Al₂Ga₃P₄Sb [Imm2, no. 44], (010) surface plane, film 4.0 angstroms in thickness / LDA (remark: doubtful: it includes the strain energy of another functional's geometry) / surface energy 0.8 J/m²
MgAlInTe4 [Ama2] / WC / mean electron mass 0.17 electron masses